First-principles data

[r²SCAN] AgN₃O₄ (space group Pbca): energy above hull = 257 meV/atom, cohesive energy = 3.54 eV/atom, density = 3.61 g/cm³
[r²SCAN] Ni₁₅ZnGe₄ (space group P4/mmm): energy of formation = -0.2 eV per atom
[r²SCAN+rVV10] Cs4AsH (space group C2/c): nearest neighbours (Cs–H) = 3.12 Å, nearest neighbours (Cs–As) = 3.61 Å
[r²SCAN+rVV10] C14H14CdO8 (space group P-1): elastic constant (C44) = 21.9 GPa, elastic constant (C55) = 14.6 GPa, elastic constant (C66) = 7.4 GPa, elastic constant (C14) = -5.9 GPa, elastic constant (C15) = 5.1 GPa, elastic constant (C16) = -6.1 GPa
[r²SCAN+U] Li₂Co(CO₃)₂ (space group P2₁/c): energy above hull = 54 meV/atom, density = 2.29 g/cm³
[r²SCAN] V₁₂AlAs₃ (space group Pmmm): interband ε2 (0.5 eV) = 72, interband ε2 (0.75 eV) = 48, interband ε2 (1 eV) = 42, interband ε2 (1.25 eV) = 47, interband ε2 (1.5 eV) = 39, interband ε2 (2 eV) = 35
[r²SCAN] Sr₅In₂Bi (space group I4/mcm): log moment slope with log volume = 0.05, hydrostatic bulk modulus = 24.4 GPa
[r²SCAN] NaLiCu2O4 (space group Cm): nearest neighbours (Cu–O) = 1.81 Å, nearest neighbours (Li–O) = 1.87 Å, nearest neighbours (Na–O) = 2.25 Å
[r²SCAN] SrMgPd₅P₂ (space group P4/mmm): volume = 16 Å³ per atom
[HSE] Co₂RhBr₈ (space group C2/m): sizes of the largest moments within atomic spheres (Co) = 2.62 μB, sizes of the largest moments within atomic spheres (Br) = 0.17 μB
[r²SCAN] RbEu2F8 (space group C2/m): largest spin moment within a sphere = 5.64 μB
[r²SCAN] Ti₃Nb (space group P6₃/mmc): plasma frequency = 4.05 eV, rms Fermi velocity = 2.54 ×10⁵ m/s, resistivity times mean free path = 8.38 ×10⁻¹⁶ Ω m², lowest plasma frequency = 4.02 eV, highest plasma frequency = 4.12 eV, resistivity times mean free path along best axis = 7.39 ×10⁻¹⁶ Ω m²
[r²SCAN+rVV10] Tl₃BiSc₂Se₆ (space group C2/m): mean electron mass = 0.29 electron masses
[r²SCAN+rVV10] NaInSn₂Br₆ (space group P1): energy of formation = -1.0 eV per atom
[r²SCAN] NiRhCu₂ (space group C2/m): states at the Fermi level = 0.87 per eV per atom
[r²SCAN+rVV10] K₂RuBr₄Cl₂ (space group C2/m): electron mass (at 7° from the normal to the bc plane) = 4.9 m_e, electron mass (at 7° from c) = 14 m_e, electron mass (along b) = 16 m_e
[r²SCAN shifted to the HSE06 gap + spin-orbit coupling] LiAgPb2F6 (space group R-3): refractive index at long wavelengths = 1.79, electronic permittivity = 3.19, refractive index at 589 nm = 1.82, birefringence at long wavelengths = 0.039, birefringence at 589 nm = 0.044, Abbe number = 35
[r²SCAN] ScPt2 (space group I41/amd): reflectance (450 nm) = 53 %, reflectance (550 nm) = 53 %, reflectance (633 nm) = 52 %, reflectance (650 nm) = 52 %
[r²SCAN+rVV10] La5InTe4 (space group I4/m): electrons per atom (filled shells, In 5p) = 2.3, band centre from the Fermi level (filled shells, In 5p) = -0.90 eV, electrons per atom (filled shells, Te 5s) = 1.6, band centre from the Fermi level (filled shells, Te 5s) = -12.09 eV, electrons per atom (filled shells, Te 5p) = 4.4, band centre from the Fermi level (filled shells, Te 5p) = -3.82 eV
[r²SCAN+rVV10] KCrP₂Se₄S₃ (space group C2): band centre from the valence band top (filled shells, Se 4p) = -2.12 eV, electrons per atom (filled shells, S 3p) = 4.5, band centre from the valence band top (filled shells, S 3p) = -3.00 eV
[r²SCAN] Sr3Ir2In2 (space group Pbcm): resistivity times mean free path along worst axis = 66.9 ×10⁻¹⁶ Ω m²
[r²SCAN] PdCu₂Au (space group Pmmn): mean interband ε2 from 800 to 2500 nm = 18
[r²SCAN] LaFe2Si (space group R-3m): volume = 19 Å³ per atom
[r²SCAN] Ta2O5 (space group C2/m): nearest neighbours (Ta–O) = 1.84 Å